First-principles data

transition-state theory on optB88-vdW//r2SCAN+rVV10 predicts that the reaction C2H5S2* → C2H4 + HS* + S* at a full inhibitor layer of 1,2-ethanedithiol (bound by ethanedithiol → C2H5S2* + ½ H2; 3.4 per nm²) on clean (100) surface of TiN (slab cell with a surface area of 1.78 nm²) (remark: r2SCAN+rVV10 missed its lab check on layers' densities and losses; a structure isn't fully relaxed; other bonds change too; the products may lie far above their lowest places; the reference surface relaxed to a lower form; with estimated vibrations) has a lg(k$_{rev}$/s⁻¹), T = 250 °C of 1.7.
transition-state theory on rev-vdW-DF2//r2SCAN+rVV10 gives the reaction [C2H3O2]* + HfI4 → I* + [C2H3O2]HfI3* at a full inhibitor layer of acetic acid (bound by AcOH → C2H3O2* + ½ H2; 6.7 per nm²) on bare Cu(111) (1.48 nm² cell, gas at 10 Pa) (remark: not checked against measurements; a product has no bond to the surface, and might desorb; from a constrained structure, not a true saddle; the top may be a constrained point on the way into the layer; with estimated vibrations) a lg(k$_{rev}$/s⁻¹), T = 250 °C of -2.7.
transition-state theory on r2SCAN+rVV10 gives the reaction HfCl4 → HfCl3* + Cl* at a full inhibitor layer of butyl(dimethylamino)dimethylsilane (bound by SiMe2(nBu)(NMe2) + H* → SiC6H15* + C2H7N; 2.5 per nm²) on a-HfO$_2$ with an OH site density of 6.7 sites/nm² (1.19 nm² surface unit cell, gas-phase pressure of 10 Pa) (remark: not checked against measurements; from a constrained structure, not a true saddle; in the adsorbed product the ligand only bridges to the surface; one patch of a glass that a learned potential made; other bonds change too; the top may be a constrained point on the way into the layer; the top of the way in, as none of the reaction's own was located; with estimated vibrations) a lg(k$_{rev}$/s⁻¹), T = 250 °C of -9.9.
transition-state theory on r2SCAN+rVV10 gives the reaction [C8H18O3P]* + MoCl5 → Cl* + [C8H18O3P]MoCl4* at a full inhibitor layer of octylphosphonic acid (bound by OctPO3H2 → PC8H18O3* + ½ H2; 5.4 per nm²), less one molecule per cell, on bare W(110) (1.48 nm² cell, gas at 10 Pa) (remark: not checked against measurements; from a constrained structure, not a true saddle; the reference layer relaxed to a lower form; with estimated vibrations) a lg(k$_{rev}$/s⁻¹), T = 400 °C of 10.4.
transition-state theory on r2SCAN+rVV10 predicts that the reaction TiBr4 → TiBr4* (between the inhibitors) at a full inhibitor layer of (dimethylamino)trimethylsilane (bound by SiMe3(NMe2) → SiC5H14N* + ½ H2; 1.9 per nm²) on Ru(0001) (clean surface) (1.57 nm² surface unit cell, gas-phase pressure of 10 Pa) (remark: not checked against measurements; from a constrained structure, not a true saddle; other bonds change too; the inhibitors move aside, over an unknown barrier; the top may be a constrained point on the way into the layer; with estimated vibrations) has a lg(k$_{rev}$/s⁻¹), T = 400 °C of -0.6.